DFT results

Crystal  Space group  System  Functional  Result
tetragonal AuLa₅Zn₄  P4/mmm  197Au Mössbauer spectroscopy  r2SCAN  Mössbauer quadrupole splitting of gold -0.63 mm/s; EFG Vzz (Au) -5.94 ×10²¹ V/m²; asymmetry parameter η of the Au EFG tensor 0.00
monoclinic AuBiS₂  P2/c  197Au Mössbauer spectroscopy  r²SCAN+rVV10  Mössbauer quadrupole splitting of gold -5.24 mm/s; EFG Vzz (Au) -49.1 ×10²¹ V/m²; asymmetry parameter η of the Au EFG tensor 0.19
tetragonal CaGa₄Ir₄La  P4/mmm  193Ir Mössbauer spectroscopy  r2SCAN  Mössbauer quadrupole splitting of iridium 2.95 mm/s; EFG Vzz (Ir) 19.1 ×10²¹ V/m²; asymmetry parameter η of the Ir EFG tensor 0.02
rhombohedral Ag₃AuBa₈  R3̄m  197Au Mössbauer spectroscopy  r²SCAN+rVV10  Mössbauer quadrupole splitting of gold -0.07 mm/s